Calculated properties

| compound | case | theory | remark | result |
|---|---|---|---|---|
| HCOOH* → COOH* + H* on acac-precovered Rh(211) (1.7 acac/nm²) | 1.78 nm² cell, acac: acetylacetonate | rev-vdW-DF2 | this method missed its lab check on clean surfaces' barriers; no saddle, as the path falls straight to the products | energy of the proposed path's top above the adsorbed reactant 0.18 eV; energy of the proposed path's top above the separately adsorbed products 1.12 eV |
| reaction Mo((CH3)3CN)(N(CH3)2)2* → Mo(N(CH3)2)2* + (CH3)3CN* on Si-terminated Mo5Si3(110) | - | optB88-vdW//rev-vdW-DF2 | the same calculation in rev-vdW-DF2 missed its lab check; no saddle was found on the path | energy of the proposed path's top above the adsorbed reactant 0.43 eV |
| H2(ads) → 2 H(ads) on Ir(111) with 7.8 preadsorbed Cl atoms per nm² | supercell area of 1.03 nm² | r2SCAN+rVV10//rev-vdW-DF2 | the same calculation in rev-vdW-DF2 missed its lab check on clean surfaces' barriers; the search may have missed a lower arrangement of the layer; no saddle was found on the path | energy of the proposed path's top above the adsorbed reactant 0.16 eV; energy of the proposed path's top above the separately adsorbed products 0.21 eV; energy of the proposed path's top relative to the gas-phase reactant -0.20 eV |
| the reaction Zn(C2H5)2Cl* → Zn(C2H5)2* + Cl* on W(110) | - | rev-vdW-DF2 | this method missed its lab check; a bond is so stretched that an adsorbate may be little more than its pieces; no saddle, as the path falls straight to the products; the top lies below the separated reactants or products | energy of the proposed path's top above the adsorbed reactant -0.04 eV |